Computed values

compound & space group & experimental value & functional & remark & E$_{form}$ [eV/atom] \\
\hline
CdCu & P$\bar{6}$m2 & - & mBEEF & - & 0.14 \\
MgCd$_{4}$Te$_{5}$ & Imm2 & - & PBEsol & - & -0.47 \\
Ta3W5 & Pmm2 & - & r2SCAN & - & 0.05 \\
CoIr$_{3}$Sb$_{4}$Te$_{4}$ & R3 & - & SevenNet-0 (machine-learned potential) & - & -0.39 \\
Ca2NaRbAsSb & P4mm & - & PBEsol & - & -0.76 \\
Cd4HgS4Te & Imm2 & - & TPSS & doubtful: it includes the strain energy of another functional's geometry & -0.45 \\
palladium diphosphide & C2/c & - & PET-MAD-S 1.6 (machine-learned potential) & - & -0.50 \\
Co2Ag3 & R-3m & - & r2SCAN+rVV10 & - & 0.36 \\
TiNiAs & P6$_{3}$/mmc & - & MS-PBEl & doubtful: it relaxed to a cell whose proportions differ from the given one's by over 8% & -0.68 \\
In$_{2}$SSe$_{2}$ & R$\bar{3}$m & - & LDA & - & -0.54 \\
TiIrSi & P-62m & - & PBEsol & - & -1.01 \\
W$_{3}$VSi$_{4}$ & Pmmm & - & HSE06 & - & 0.08 \\
Mg$_{3}$Hf$_{2}$ & R$\bar{3}$m & - & TM & - & 0.04 \\
CaAu$_{2}$P$_{4}$ & I4/mmm & - & HSE06 & - & -0.19 \\
W$_{2}$Nb$_{2}$Ge$_{3}$Si$_{5}$ & P4mm & - & SevenNet-l3i5 (machine-learned potential) & - & -0.28 \\
Sn$_{5}$Ge$_{4}$Si & R3m & - & HSE06 & - & 0.13 \\
BaMg2Ag4 & I4/mmm & - & vdW-DF2 & - & -0.33 \\
PtTeBr2 & P21/m & - & r2SCAN+rVV10 & - & -0.56 \\
In$_{2}$Al$_{2}$NSb$_{3}$ & Amm2 & - & PBEsol & - & -0.03 \\
Heusler MnRh$_{2}$Sn & - & - & PBEsol & - & -0.39 \\
BaSr$_{3}$Zn$_{4}$In$_{4}$ & Pm & - & PBEsol & - & -0.36 \\
magnesium molybdate & P2$_{1}$/c & MgMoO4 (C2/m): formation enthalpy = -329.9 kcal/mol (298 K) & r2SCAN & - & -2.42 \\
ScGaN2 & P2/m & - & RPA@r2SCAN & - & -1.09 \\
Sn$_{3}$As$_{4}$ & P$\bar{4}$3m & - & r2SCAN & - & -0.07 \\